We ran GGA-PBE on Ge3C5 [P-43m] and found that its lattice constant a is 4.361 Å.